First-principles data

r2SCAN+rVV10 gives restructured a-Si3N4 bearing F and NH, with 5.2 HF nm⁻² adsorbed (1.16 nm² slab cell) (remark: a rebuilt layer, which a real surface needn't reach; one patch of a glass that a learned potential made) a mean Bader charge before the modification (surface N bonded to 1 H of the added atoms) of -2.38 e, a mean Bader charge after the modification (surface N bonded to 1 H of the added atoms) of -2.01 e, a mean length of the intact back bonds to Si before the modification (surface N bonded to 1 H of the added atoms) of 1.754 Å and a mean length of the intact back bonds to Si after the modification (surface N bonded to 1 H of the added atoms) of 1.729 Å. rev-vdW-DF2 on r2SCAN+rVV10 geometries gives the reaction Si-O + CH3OH → Si-OCH3 + H-O of one molecule with one Si-O bond in amorphous HfSiO4 network (single typical site, bond length 1.66 Å, target Si coordination: 4 O, leaving O coordination: 1 Si and 2 Hf, angles to the bond at O: 100°, 101°) (remark: barely checked against measurements; a learned potential made the glass; probably about 0.2 eV too low, to judge by coupled cluster on molecules; the search is unsure in glasses with a metal; the highest of 2 saddles; a higher saddle may lie on the way) a transition-state energy (relative to the free gas and the empty glass) of 1.79 eV. GGA-PBEsol predicts that the band of the Si-O stretch of OH bonded to Hf and Si (mixed with the bend of OH bonded to Si; motion of the slab's own bonds; one mode per cell) at the reacting site after the step O-HfCl3* + Me2NNH2 → O-HfCl2(NHNMe2)* + HCl (earlier: HfCl4 binds at O-H and loses Cl as HCl) on α-cristobalite SiO2(101) slab bearing 4.9 single silanols (≡Si-OH) per square nanometer of surface (1.6 nm² per periodic cell) (remark: not checked against measurements; the product may have lower forms) has an infrared intensity (per cell, field normal to the surface) of 6.1 km/mol. r2SCAN ΔSCF on r2SCAN+rVV10 geometries gives a Ti atom (in Cl3Ti; bonded to 3 Cl, and to N and Ti of the surface) of the adsorbed product of the step TiCl4 → TiCl3* + Cl* on bare TiN(100) (coverage 0.86 per nm²) (remark: its lab check passed, but had no case like this; not fully relaxed in its magnetic state; the product may have lower forms; may include a change of magnetic state; less sure for a transition metal in a compound) a core-level Ti 2p3/2 binding-energy shift (relative to the substrate's own line) of -1.03 eV and a final-state (screening) part of the Ti 2p3/2 shift (relative to the substrate's own line) of -1.14 eV. PBE0-D3(BJ)/SMD//B3LYP-D4 with no outer waters predicts that the aqueous conversion of [Ce(NO3)(H2O)7]²⁺ (capped square antiprismatic, doublet, ligand bound by 2 O) to [Ce(NO3)(H2O)8]²⁺ (capped square antiprismatic, doublet, ligand bound by 1 O) (balanced by liquid water; ligand, in any protonation state: nitrate) (remark: not checked against measurements) has a standard Gibbs energy change at 25 °C of 13.3 kJ/mol. B3LYP-D4/C-PCM gives aqueous NH2O⁻ cleavage of the Si-Sb bond of the SiH2(OH)-SbH2 cluster, a model of antimony-doped silicon (plus 3 explicit H2O, etchant conc. 1 M, proceeding associatively) (remark: this method missed its lab check) a Gibbs energy rise at 25 °C (between the two points that set ωB97M-V's barrier) of 49.8 kJ/mol. HSE gives migration of the Se_{Si}–V_{Si} pair in beta-silicon carbide (path: the lowest for long-range travel, charge +1) (remark: not checked against measurements) a lowest principal value of the saddle's elastic dipole less the ground state's orientation average (positive if it expands the crystal) of 3.5 eV, a middle principal value of the saddle's elastic dipole less the ground state's orientation average (positive if it expands the crystal) of 18.7 eV and a highest principal value of the saddle's elastic dipole less the ground state's orientation average (positive if it expands the crystal) of 23.9 eV. r²SCAN gives an O vacancy with added 2 H near the interface of La-doped HfO2/SiO2 on Si(001) (0.2 Å into the amorphous HfO2 from interface 2, the first interface of SiO2 with HfO2) (remark: one site in one model; shallow levels aren't counted; the passivant doesn't stay bonded at the defect; its depth differs with its charge) a stable charge with the Fermi level at the VBM of Si of 4 e and a stable charge with the Fermi level at the CBM of Si of 0.00 e.